Calculated properties

crystal & space group & theory & formation energy per atom [eV/atom] \\
\hline
CdZn2F6 & R-3 & r2SCAN+rVV10 & -2.46 \\
triclinic LiNi3F12 & P1 & r2SCAN+U & -1.78 \\